First-principles data

r²SCAN+rVV10 predicts that a surface Ir atom (bonded to 9 Ir, and to Cl of the adsorbate; level with the adsorbate-free surface's top heavy atom; one of 5 alike) beside the adsorbed product of the step MoCl5 → MoCl4* + Cl* on clean Ir(111) surface (coverage 0.98 per nm²) (remark: the product may have lower forms) has a smallest bond length d(Ir–Ir) of 2.64 Å, an Ir-Ir bond length (max) of 2.78 Å and an Ir–Cl bond length to the adsorbate of 2.51 Å.